DFT results

Hf2 Mo1 Zr1 [P4/mmm, No. 123]
functional: DFT-LDA
DOS near E$_F$ (about ±0.2 eV): 1.428 states/eV per atom
mean magnitude of the group velocity on the Fermi surface: 3.738 10⁵ m/s